Calculated properties

## Ba3V2O8 (R-3m)
r2SCAN+rVV10 results
largest eigenvalue of κ_lat (r2SCAN, phonon BTE, T = 300 K): 1.23 W m-1 K-1

## KAlSb4 (Pnma)
r2SCAN meta-GGA results
largest eigenvalue of κ_lat (r2SCAN, phonon BTE, T = 300 K): 2.92 W m-1 K-1

## Ti8O13 (R-3)
r2SCAN meta-GGA results
largest eigenvalue of κ_lat (r2SCAN, phonon BTE, T = 300 K): 2.81 W m-1 K-1
κ_L(isotopically pure)/κ_L(natural) − 1 (r2SCAN, 300 K): 0.17 %

## wurtzite ZnO (P63mc)
r2SCAN meta-GGA results
largest eigenvalue of κ_lat (r2SCAN, phonon BTE, T = 300 K): 52.90 W m-1 K-1
κ_L(isotopically pure)/κ_L(natural) − 1 (r2SCAN, 300 K): 10.8 %

## chalcopyrite CuInS2 (I-42d), temperature: 300
r2SCAN+rVV10 results
largest eigenvalue of κ_lat (r2SCAN, phonon BTE, T = 300 K): 10.58 W m-1 K-1
mean κ_lat at 300 K with no phonon–isotope scattering (r2SCAN phonon BTE): 9.96 W m-1 K-1
four-phonon scattering rate of heat-carrying phonons normalized to their total rate at 300 K (Boltzmann equation, r2SCAN functional): 22.1 %
thermal-conductivity-weighted median phonon mean free path at 300 K from r2SCAN BTE calculations: 169.0 nm
κ_L along a at 300 K (BTE, r2SCAN): 9.59 W m-1 K-1
r2SCAN lattice thermal conductivity κ_L in the b direction at 300 K from the phonon Boltzmann equation: 9.59 W m-1 K-1
lab value: thermal conductivity 0.037 W/(cm K) (chalcopyrite)

## ordered Hg0.125Cd0.875Te (F-43m)
r2SCAN+rVV10 results
largest eigenvalue of κ_lat (r2SCAN, phonon BTE, T = 300 K): 1.79 W m-1 K-1

## Ca3Ti2O7 (Cmc21)
r2SCAN meta-GGA results
largest eigenvalue of κ_lat (r2SCAN, phonon BTE, T = 300 K): 3.63 W m-1 K-1

## CaBi4O9 (P2/c)
r2SCAN meta-GGA results
largest eigenvalue of κ_lat (r2SCAN, phonon BTE, T = 300 K): 1.85 W m-1 K-1